{"formula": "(100)-oriented GaAl₄P₅ surface", "sg": "#82", "case": "13.1 Å thick layer", "xc": "r2SCAN meta-GGA", "CBM depth below vacuum [eV]": 4.68}
{"formula": "GeSi₃O₈", "sg": "#65", "case": "neutral O vacancy defect (Vac_O) (site 3 of 3), 24-atom simulation cell", "xc": "DFT (PBEsol)", "average outward movement of the atoms coordinating the defect site [Å]": -0.172, "max. displacement of host atoms [Å]": 0.671}
{"formula": "RuNiSi4", "sg": "C2/m", "case": "(100) surface, 6.3 Å film", "xc": "DFT (PBE)", "density of states N(E) averaged over approximately EF ± 0.2 eV [states/eV per atom]": 0.458}
{"formula": "(010)-oriented Nb₂AsP surface", "sg": "#44", "case": "5.1 Å thick layer", "xc": "WC", "remark": "doubtful: it includes the strain energy of another functional's geometry", "surface formation energy [J m⁻²]": 2.78}
{"formula": "CdZnSe₂", "sg": "#160", "case": "In dopant on a Cd site (In_Cd), on 1 of 7 sublattice sites", "xc": "r2SCAN meta-GGA", "remark": "doubtful: it includes the strain energy of another functional's geometry", "substitutional energy [eV]": 1.12}
{"formula": "(0001)-oriented Ir₂ZnSi₂ surface", "sg": "#164", "case": "16.5 Å thick layer", "xc": "WC", "density of states N(E) averaged over approximately EF ± 0.2 eV [states/eV per atom]": 0.350}
{"formula": "(001)-oriented rocksalt sodium fluoride surface", "case": "11.4 Å thick layer", "xc": "HSE06@PBE", "valence band maximum below the vacuum level [eV]": 8.63}
{"formula": "AlVC₂", "sg": "#160", "case": "Pb dopant on an Al site (Pb_Al), on 1 of 7 sublattice sites", "xc": "revPBE", "remark": "doubtful: it includes the strain energy of another functional's geometry", "substitutional energy [eV]": 3.39}
{"formula": "MnSbSe₂I", "sg": "#12", "xc": "HSE06 hybrid DFT", "highest spin moment of any atom [μ_B]": 4.473}
{"formula": "(100)-oriented BAl₂P₂As surface", "sg": "#44", "case": "3.7 Å thick layer", "xc": "DFT (PBE)", "calculated band-gap energy [eV]": 1.90}
{"formula": "CuZnS₄", "sg": "#14", "xc": "r2SCAN meta-GGA", "calculated band-gap energy [eV]": 0.00}
{"formula": "diniobium carbide (Nb₂C)", "sg": "#164", "xc": "PW91", "remark": "doubtful", "avg. Fermi velocity vF [10⁵ m/s]": 2.797}